Simulation summary

r²SCAN predicts that ScIrSn$_{2}$ [#63] has a states at the Fermi level of 0.39 per eV per atom.

r²SCAN predicts that CrRh2Zn [P4/mmm] has a states at the Fermi level of 0.58 per eV per atom.

r²SCAN predicts that Rh$_{4}$Pd [#71] has a states at the Fermi level of 1.39 per eV per atom.

r²SCAN predicts that Tl2URu3O12 [P1] has a states at the Fermi level of 0.16 per eV per atom.

r²SCAN gives Ta$_{2}$Nb$_{5}$Mo$_{4}$ [#12] a states at the Fermi level of 0.79 per eV per atom.

r²SCAN+rVV10 gives Ba$_{4}$SiI$_{3}$ [#13] a states at the Fermi level of 0.35 per eV per atom.

r²SCAN predicts that Cu$_{6}$Ge$_{5}$ [#15] has a states at the Fermi level of 0.33 per eV per atom.

r²SCAN gives Ca4TiTa3N8 [R-3m] a states at the Fermi level of 0.29 per eV per atom.